Simulation summary

We ran RPA@r²SCAN on LiTlO [P63mc, No. 186] and found that its energy relative to the Pmmn structure is 89.53 meV/atom.
We ran HSE06 on Cu2InSn [Amm2, No. 38] (remark: doubtful: it includes the strain energy of another functional's geometry) and found that its energy relative to the Pmmn structure is 15.31 meV/atom.